DFT results

Crystal, Space group, Theory, States at the Fermi level [per eV per atom]
manganese gold nitride (Mn3AuN), Pm-3m, DFT (r2SCAN), 0.27
Sc-Hf-Nb-Co compound ScHf2NbCo8, R3m, DFT (r2SCAN), 0.70